Calculated properties

Formula & Method & Remark & Result \\
\hline
P31c Si3N4(10-10) on Fm-3m Tl2PtCl6(110) & r2SCAN+rVV10 with HSE06 band edges & - & valence band step from the substrate to the film 0.45 eV; conduction band step from the substrate to the film 4.04 eV \\
hexagonal BN(0001) on tetragonal FeF2(110) & r2SCAN+rVV10 with HSE06 band edges & - & valence band step from the substrate to the film -0.67 eV; conduction band step from the substrate to the film 1.13 eV \\
orthorhombic Sr3As4(110) on tetragonal AcOCl(001) & r2SCAN+rVV10 with HSE06 band edges & - & valence band step from the substrate to the film 3.23 eV; conduction band step from the substrate to the film -1.33 eV \\
I4/mcm CsN3(101) on P63mc ZnO(10-10) & r2SCAN+rVV10 with HSE06 band edges & - & valence band step from the substrate to the film -0.90 eV; conduction band step from the substrate to the film 1.99 eV \\
Fm-3m PbSe(111) on P-3m1 Er2O2Se(0001) & r2SCAN+rVV10 with HSE06 band edges & 4f levels left out & valence band step from the substrate to the film 0.76 eV \\
cubic ZnTe(100) on tetragonal MgGeAs2(001) & r2SCAN+rVV10 & not checked against measurements & valence band step from the substrate to the film 0.43 eV; conduction band step from the substrate to the film 0.80 eV \\
tetragonal AgInS2(103) on tetragonal AgInSe2(103), lattice match 3 & r2SCAN+rVV10 with HSE06 band edges & not checked against measurements & valence band step from the substrate to the film -0.33 eV; conduction band step from the substrate to the film 0.24 eV \\
Cmc21 Si2N2O(110) on F-43m SiC(110) & r2SCAN+rVV10 with HSE06 band edges & - & valence band step from the substrate to the film -1.24 eV; conduction band step from the substrate to the film 3.19 eV \\
tetragonal InGaAs2(001) [zincblende (100)] on tetragonal CdSnAs2(100), lattice match 4 & r2SCAN+rVV10 with dielectric-dependent hybrid r2SCAN band edges & not checked against measurements & valence band step from the substrate to the film -0.03 eV; conduction band step from the substrate to the film 0.37 eV \\
Ibam Na3AgO2(110) on P4/nmm LaOCl(001) & r2SCAN+rVV10 with HSE06 band edges & - & valence band step from the substrate to the film 3.23 eV; conduction band step from the substrate to the film -0.08 eV \\
P-3m1 PtS2(0001) on P-31m SrSb2O6(11-20) & r2SCAN+rVV10 with HSE06 band edges & - & valence band step from the substrate to the film 2.68 eV; conduction band step from the substrate to the film -0.98 eV \\
F-43m AlP(110) on P42/mnm SnO2(110) & r2SCAN+rVV10 with HSE06 band edges & - & valence band step from the substrate to the film 1.91 eV; conduction band step from the substrate to the film 1.32 eV \\
Cmc21 Al4CO4(110) on Pnma YAlO3(110) & r2SCAN+rVV10 with HSE06 band edges & - & valence band step from the substrate to the film 0.26 eV; conduction band step from the substrate to the film -1.89 eV \\
monoclinic Ta2O5(111) on tetragonal CaZnF4(112) & r2SCAN+rVV10 with HSE06 band edges & - & valence band step from the substrate to the film 2.58 eV; conduction band step from the substrate to the film -0.56 eV \\
I4/mmm Ca4As2O(103) on P-3m1 MgAl2C2(0001) & r2SCAN+rVV10 with HSE06 band edges & - & valence band step from the substrate to the film -0.29 eV; conduction band step from the substrate to the film -0.95 eV \\
cubic ZnTe(110) on cubic CdS(110) & r2SCAN+rVV10 & - & valence band step from the substrate to the film 1.23 eV \\